Silver atoms randomly occupying titanium lattice sites in TiSi₂ (space group Fddd) (Ti-site fraction 36%, overall site fraction 11.9/100) was studied in LDA on PBEsol geometries, where its density of states at the Fermi level equals 0.38 states/(eV atom).